{"formula": "tetragonal As2SiSr", "sg": "I-42d", "xc": "PET-OMat-S (machine-learned potential)", "atomic volume [A^3/atom]": 26}
{"formula": "orthorhombic AsBa4Br4Cl", "sg": "Immm", "xc": "optB86b-vdW", "m_e* [m_e]": 0.48}
{"formula": "trigonal CsIrS2 (cesium iridium sulfide)", "sg": "P-3m1", "xc": "optB86b-vdW", "atomic volume [A^3/atom]": 23}
{"formula": "tetragonal Cd4Cu intermetallic", "sg": "I4/mmm", "xc": "r²SCAN", "density [g/cm³]": 8.872, "⟨d_NN⟩ [angstrom]": 2.885, "lattice constant a [angstrom]": 3.086, "unit-cell parameter c [angstrom]": 20.17, "average of the 12 shortest interatomic distances from the Cd site [angstrom]": 3.053}
{"formula": "trigonal C5Si2TiV2", "sg": "P3m1", "xc": "LDA", "formation energy per atom [eV per atom]": 0.0}
{"formula": "orthorhombic ordered Mg0.2Hg0.4Zn0.4S", "sg": "Imm2", "xc": "PET-OMAD-S (machine-learned potential)", "frequency of the lowest Γ-point optical mode (negative values denote imaginary frequencies) [cm⁻¹]": 16.99}
{"formula": "hexagonal ZrNi2Cu3 intermetallic", "sg": "P6/mmm", "xc": "GGA-PBEsol", "formation energy per atom [eV per atom]": -0.2}
{"formula": "In2SeS", "sg": "Pmn21", "xc": "GGA-PBEsol", "remark": "doubtful: it relaxed to a cell whose proportions differ from the given one's by over 8%", "bulk modulus K [GPa]": 33}
{"formula": "Ca2ZrSnN4", "sg": "P2/m", "xc": "r²SCAN", "calculated band gap [eV]": 1.5}
{"formula": "tetragonal MgCuSi (magnesium copper silicide)", "sg": "P4/nmm", "xc": "OFR2", "atomic volume [A^3/atom]": 15}
{"formula": "rhombohedral ordered CdS0.6Se0.4", "sg": "R-3m", "xc": "GGA-PBEsol", "DOS near E_F (about ±0.2 eV) [states/eV per atom]": 0.139}
{"formula": "Cs2KInI4", "sg": "P2/m", "xc": "r²SCAN", "remark": "without LO-TO splitting", "ω_max(Γ) [cm⁻¹]": 103}
{"formula": "trigonal Se2Te2VW", "sg": "P3m1", "xc": "r²SCAN+rVV10", "frequency of the lowest Γ-point optical mode (negative values denote imaginary frequencies) [cm⁻¹]": 22.52}
{"formula": "orthorhombic BaZn2AlGe (barium zinc aluminum germanide)", "sg": "Fmm2", "xc": "PET-OMat-S (machine-learned potential)", "atomic volume [A^3/atom]": 23}
{"formula": "rhombohedral ordered In0.5Al0.5Bi", "sg": "R3m", "case": "in the unit cell of InAlSb2", "xc": "PET-MAD-S 1.6 (machine-learned potential)", "frequency of the lowest Γ-point optical mode (negative values denote imaginary frequencies) [cm⁻¹]": 18.82}
{"formula": "orthorhombic niobium disilicide (NbSi2)", "sg": "Cmcm", "case": "(001) in-plane biaxial strain of -1.2%", "xc": "r²SCAN", "remark": "without LO-TO splitting", "ω_max(Γ) [cm⁻¹]": 457}
{"formula": "Tl3BiS4", "sg": "I4/mmm", "xc": "PET-MAD-S 1.6 (machine-learned potential)", "stiffness matrix element C44 [GPa]": 13.81, "ν (Hill average)": 0.338, "aggregate compressional wave velocity V_P [km s⁻¹]": 3.039, "transverse sound velocity v_t of the polycrystalline aggregate [km s⁻¹]": 1.502, "θ_D from elastic constants [K]": 170.2}
{"formula": "Rb2VF4", "sg": "I4/mmm", "case": "+1% biaxial strain in the (001) plane", "xc": "LC-ωPBE", "magnetic moment per atom [μB per atom]": 0.0}
{"formula": "hexagonal CdMoN2 (cadmium molybdenum nitride)", "sg": "P6_3mc", "case": "in the unit cell of ZnMoN2", "xc": "LDA", "DOS near E_F (about ±0.2 eV) [states/eV per atom]": 0.060}
{"formula": "antiperovskite OSnSr3", "sg": "Pm-3m", "xc": "BEEF-vdW", "formation energy per atom [eV per atom]": -1.6}
{"formula": "monoclinic ordered SnZnSe1.5Te0.5", "sg": "C2", "xc": "r²SCAN", "remark": "doubtful: it relaxed to a cell whose proportions differ from the given one's by over 8%", "transverse sound velocity v_t of the polycrystalline aggregate [km s⁻¹]": 1.597, "θ_D from elastic constants [K]": 175.1}
{"formula": "orthorhombic FrLiSeTeZn", "sg": "C222_1", "xc": "r²SCAN+SOC", "m_e* [m_e]": 0.19}
{"formula": "orthorhombic SrCu2O3 (strontium copper oxide)", "sg": "Pmmn", "case": "uniaxial strain ε = -1% along [001]", "xc": "HSE", "DOS near E_F (about ±0.4 eV) [states/eV per atom]": 0.232, "energy difference ΔE with respect to the unstrained lattice [meV per atom]": 0.460, "axial stress under uniaxial loading (tensile positive) [GPa]": -1.055}
{"formula": "orthorhombic ClO2Rb", "sg": "Cmcm", "case": "(001) in-plane biaxial strain of +0.5%", "xc": "r²SCAN+D4", "energy difference ΔE with respect to the unstrained lattice [meV per atom]": 0.131, "mean in-plane stress (negative in compression) [GPa]": 0.218}
{"formula": "tetragonal Y2ZnIn intermetallic", "sg": "P4/mmm", "xc": "PBEsol+SOC", "DOS near E_F (about ±0.2 eV) [states/eV per atom]": 0.742, "mean carrier speed at the Fermi energy [10⁵ m/s]": 3.121}
{"formula": "Sr2AlTaO6", "sg": "P4/mmm", "xc": "GGA-PBEsol", "formation energy per atom [eV per atom]": -3.1}
{"formula": "tetragonal Ni5Ag intermetallic", "sg": "P4/mmm", "case": "in the unit cell of Pd5Ag", "xc": "LDA (VWN)", "remark": "doubtful: a control may not isolate what it is meant to, or may not be quite as described", "magnetic moment per atom [μB per atom]": 0.5}
{"formula": "monoclinic Ba2O5Sb2", "sg": "P2_1/c", "xc": "GGA-PBEsol", "formation energy per atom [eV per atom]": -2.1}
{"formula": "TiNbMoPt", "sg": "F-43m", "case": "on the lattice of TiNbMoCo", "xc": "BEEF-vdW", "DOS near E_F (about ±0.2 eV) [states/eV per atom]": 0.924, "mean carrier speed at the Fermi energy [10⁵ m/s]": 3.466}
{"formula": "cubic Li3Zn intermetallic", "sg": "Fm-3m", "xc": "r²SCAN", "formation energy per atom [eV per atom]": -0.1}
{"formula": "B20 GeRu", "case": "uniaxial strain ε = +1% along [111]", "xc": "BEEF-vdW", "energy difference ΔE with respect to the unstrained lattice [meV per atom]": 1.138, "axial stress under uniaxial loading (tensile positive) [GPa]": 2.612}
{"formula": "HfSSe", "sg": "Pmn21", "xc": "r²SCAN+D3(BJ)", "calculated band gap [eV]": 1.1}